We ran r²SCAN ΔSCF on r²SCAN+rVV10 geometries on an O atom (in C2H6AlO; bonded to H and Al; accepting an H bond from O) of the adsorbed product of the step O-AlEt2* + H2O → O-AlEt(OH)* + C2H6 (earlier: AlEt3 monomer binds at O-H and loses Et as C2H6) on α-cristobalite SiO2(101) with 4.9 single silanols per nm² (coverage 0.61 per nm²) (remark: its lab check passed, but had no case like this; the product may have lower forms) and found that its core-level O 1s binding energy (from the vacuum level of the adsorbate-free surface, calibrated to one measured line) is 537.68 eV, its core-level O 1s binding-energy shift (relative to the substrate's own line) is -0.29 eV, its initial-state part of the O 1s shift (relative to the substrate's own line) is -0.80 eV and its final-state (screening) part of the O 1s shift (relative to the substrate's own line) is 0.51 eV.